Computed values

Ni5Al3 in Cmmm, Al-site vacancy (V_Al), mult. 2, site sym. mmm, cell with a < b by RPBE + dilute-defect thermodynamics with r2SCAN vibrations (remark: the same calculation in r2SCAN missed its lab check on diffusion in compounds) → log10 of the equilibrium defect site fraction (per lattice site) at 400 °C, on-stoichiometry -10.4, log10 of the equilibrium defect concentration per lattice site at 400 °C with 0.2 at.% excess Al -11.0, log10 of the equilibrium defect concentration per lattice site at 400 °C with 0.2 at.% excess Ni -9.7
bare Pt(111), one impact of a neutral 6.8 eV Xe atom, incident at 45° from the normal, on a line that passes 1.71 Å from Pt at the top and 0.47 Å from Pt at the top, slab at 0 K, depths below the host's highest atom, negative above it by r2SCAN molecular dynamics (remark: one trajectory, not a mean) → total kinetic energy of the slab atoms after 1.3 fs 0.00 eV, total kinetic energy of the slab atoms after 24 fs 0.00 eV, total kinetic energy of the slab atoms after 44.4 fs 0.00 eV, total kinetic energy of the slab atoms after 64.9 fs 0.00 eV, total kinetic energy of the slab atoms after 85.6 fs 0.01 eV, total kinetic energy of the slab atoms after 107.8 fs 0.18 eV
electron-induced loss of a singly charged bromine cation from gas-phase AsClBr2 leaving neutral AsClBr and 2 free electrons by PBE0-D3(BJ)//ωB97X-D3(BJ) (remark: not checked against measurements) → minimum energy thermochemically required for the reaction at 0 K 14.34 eV
wurtzite AlN with Sc on 20.8% of the cation sites, stress-free, one quasi-random Al38Sc10N48 cell, uniform polarization reversal through the layered hexagonal structure by DFT (LDA) (remark: the same calculation in r2SCAN+rVV10 missed its lab check; real films switch at far lower fields) → intrinsic coercive field from the maximum slope of the switching path, forward 15.8 MV/cm, intrinsic switching field from the maximum slope of the energy path, backward 15.7 MV/cm
bilayer HfSe2 (antiparallel, AbC AcB stacking), registry given bottom first, anions in caps by optB86b-vdW (remark: not checked against measurements; sensitive to the choice of valence shells) → d_int (distance between the layers' facing atomic planes) 3.114 Å
unsupported 3-cation-layer Hf0.5Zr0.5O2 (100) slab cleaved from the antipolar Pbca phase, indices based on a 10.0 × 5.2 × 5.1 Å unit cell, layered Hf/Zr ordering, bare surfaces by r2SCAN+rVV10 (remark: not checked against measurements; it may have no barrier to the lower form; only metastable) → bond length averaged over cation layer 1 counting inward from the surface with the higher vacuum level E_vac 2.007 Å, bond length averaged over cation layer 2 counting inward from the surface with the higher vacuum level E_vac 2.133 Å, bond length averaged over cation layer 3 counting inward from the surface with the higher vacuum level E_vac 2.076 Å
aqueous conversion of [Co(CH3S)(H2O)5]⁺ (octahedral, quartet, ligand bound by 1 thiol S) to [Co(CH3S)(H2O)3]⁺ (tetrahedral, quartet, ligand bound by 1 thiol S), balanced by liquid water; ligand, in any protonation state: methanethiolate by LC-ωPBE-D3(BJ)/SMD//B3LYP-D4 with no outer waters (remark: not checked against measurements) → ΔG°(25 °C) -1.7 kJ mol⁻¹
gas-phase reaction Cu(hfac)(thf) → Cu(hfac) + THF, hfac: hexafluoroacetylacetonato, thf: tetrahydrofuran by ωB97M-V//PBE0-D3(BJ) (remark: this method missed its lab check) → ΔH_diss(298 K) of the bond 103.8 kJ mol⁻¹, G(products) − G(reactants) at 298 K and 1 bar 58 kJ mol⁻¹, G(products) − G(reactants) at 500 K and 1 bar 24 kJ mol⁻¹, G(products) − G(reactants) at 700 K and 1 bar -10 kJ mol⁻¹
the product complex of the gas-phase abstraction TiCl4 + H → TiCl3 + HCl, doublet by PBE0-D3(BJ)//ωB97X-D3(BJ) (remark: not checked against measurements) → H(298 K) − ΣH(free reactants, 298 K) -92.8 kJ mol⁻¹
β-silicon nitride, B substitutional on Si next to an O interstitial defect (B_Si–O_i), global-minimum configuration found for each charge state by DFT-HSE06 (remark: not checked against measurements) → ΔE_form at ε_vol = -1.5% (hydrostatic), q = -1, EF at VBM -124 meV, ΔE_form at ε_vol = +1.5% (hydrostatic), q = -1, EF at VBM 114 meV, strain-induced shift in formation energy under -2% in-plane biaxial strain on (001), q = -1, EF = E_VBM -337 meV, strain-induced shift in formation energy under +2% in-plane biaxial strain on (001), q = -1, EF = E_VBM 263 meV, ΔE_form (-1% strain, uniaxial stress ∥ [100], q = -1, EF at VBM, most stable orientation) -87 meV, ΔE_form (+1% strain, uniaxial stress ∥ [100], q = -1, EF at VBM, most stable orientation) -12 meV
diamond cubic silicon, substitutional Au next to substitutional Te (Au_Si–Te_Si), total spin moment of 2 μB in the +1 charge state and 1 μB in the 0 charge state by HISS + one-dimensional multiphonon theory with HSE06 coupling (remark: the spin is unsure; from an extrapolated curve; such values missed their lab check badly, and real capture can be far faster) → hole capture cross section by direct multiphonon emission at room temperature for the defect in charge state 0 1.8e-18 cm²
indium zinc oxide (amorphous, 1 In per 3 Zn), In atom (neighbours O at 2.12, 2.12, 2.13, 2.16 and 2.30 Å; nearest metal Zn at 2.86 Å; 4.74 Å from the defect) at an O vacancy (charge +1; the missing O was bonded to 2 In and 2 Zn; nearest metals Zn at 1.8 Å, Zn at 2.3 Å, In at 2.4 Å, In at 2.6 Å and Zn at 2.8 Å) by LAK on r2SCAN geometries (remark: a learned potential made the glass; it may ionize in a larger cell; this form is never the stable one in HSE06) → integrated s spin density within the atom's PAW sphere 0.005 electrons, p-projected spin density integrated over the atomic PAW sphere 0.001 electrons, on-site d spin population (PAW sphere) 0.000 electrons
a parallel bilayer of MoSe2 in AbA BcB stacking, at +2% biaxial strain, sites lettered from the bottom, anions in capitals by optB86b-vdW (remark: not checked against measurements) → calculated bandgap energy 0.9 eV
Sc-doped monoclinic Hf0.5Zr0.5O2 (P21/c) with 6.25% of cation sites doped, charge-compensating O vacancies on 1.56% of O sites and uncompensated O vacancies on a further 1.56%, fully relaxed, single Hf15Zr15Sc2O62 SQS by DFT (LDA) (remark: not checked against measurements) → εr^S (static, mean) 18.3, tr(ε∞)/3 5.31, lowest principal static dielectric constant at constant strain 15.3, median principal value of the static relative permittivity tensor, constant strain 19.0, highest principal component of the static clamped-strain permittivity 20.6
AlN(0001), with NH2 on three in four of the top Al atoms and NH3 on the rest, reaction N-H* + Ru(C6H6)(chd) → N-Ru(C6H6)(chd·H)* (Ru(C6H6)(chd) = (benzene)(1,3-cyclohexadiene)ruthenium), 1.00 nm² cell, gas at 10 Pa by transition-state theory on optB88-vdW//r2SCAN+rVV10 (remark: r2SCAN+rVV10 missed its lab check on sticking probabilities; a lower path may exist; the polar slab has an unscreened field) → log10(k/s⁻¹) from the adsorbed state at 250 °C -9.6
beta-Ga2O3 in C2/m, P on Ga's site, charge +2, at a 4-fold site of Ga, Cs symmetry, local vibrational mode: the 2nd highest of 4 by HSE06 at r2SCAN's lattice (remark: its lab check passed, but had no case like this) → harmonic frequency ω 987 cm-1